DFT results

Calculations on the (110) face of Ga2NP in Pmc21 (9.1 Å film) with GGA-PBEsol yield an IP of 5.4 eV.

Calculations on a 2D sheet of CrCu2Se4 in P-42m (1 layer) with rev-vdW-DF2 yield an IP of 5.1 eV.

Calculations on the (010) face of Pb3MgS3Se in Cm (8.2 Å film) with GGA-PBEsol yield an IP of 4.7 eV.

With r2SCAN-L, we obtain for the (001) face of GaKH2 in Cmcm (4.5 Å film) an IP of 3.2 eV.

Calculations on the (100) face of VTlCs2Se4 in I-42m (8.4 Å film) with HSE06 hybrid DFT yield an IP of 5.8 eV.

Calculations on the (11-20) face of VZnLa2O6 in R-3 (8.4 Å film) with r2SCAN meta-GGA yield an IP of 4.3 eV.

Calculations on the (110) face of ZnInScSe3 in Cmcm (3.7 Å film) with HISS yield an IP of 5.6 eV.

Calculations on the (010) face of In4ScN5 in Cm (7.0 Å film) with r2SCAN meta-GGA yield an IP of 4.9 eV.

Calculations on the (100) face of Zn2MgS2Se in Imm2 (7.8 Å film) with r2SCAN meta-GGA yield an IP of 6.2 eV.

With HSE06 hybrid DFT, we obtain for the (110) face of SrSbO2Cl in P21/m (10.5 Å film) an IP of 6.7 eV.

With HSE12s, we obtain for the (11-20) face of Ir2YO6 in P-31m (5.2 Å film) (remark: not the ground state; doubtful: this k-mesh is coarse for a metal) an IP of 6.2 eV.

Calculations on the (100) face of Cs2GeCl5Br in I4mm (7.3 Å film) with GGA-PBEsol yield an IP of 6.7 eV.